Computed values

Formula, System, Method, Remark, Computed smallest direct gap [eV]
SrZnAsF, "film with its surfaces parallel to the (100) planes, ~8 Å thick, outermost As replaced by Bi", DFT-PBEsol, doubtful: the gap is so narrow that the bands may be crossed or inverted, 0.077